Simulation summary

Q: What does ωB97X-D3(BJ) give for gaseous Sn(hmds)(OH) (name: (bis(trimethylsilyl)amido)(hydroxo)tin)?
A: The zero-point energy is 6.630 eV.

Task: estimate the ωB97X-D3(BJ) result for gaseous Sc(OH)(OEt)2⁺ (doublet, cation of: diethoxo(hydroxo)scandium).
Answer: zero-point energy 4.108 eV